Simulation summary

r²SCAN predicts that MgPtPb [Pnma] has a formation energy of -0.4 eV per atom.
r²SCAN gives Zr4MoSi3 [I4/mcm] a formation energy of -0.8 eV per atom.
HSE06 gives rutile tin(IV) oxide a formation energy of -1.7 eV per atom. In experiments on it, the formation enthalpy is -580.7 kJ/mol, or -2.006 eV/atom (tetragonal, 298 K).
r2SCAN+D4 predicts that NbI3Br [C2/m] has a formation energy of -0.7 eV per atom.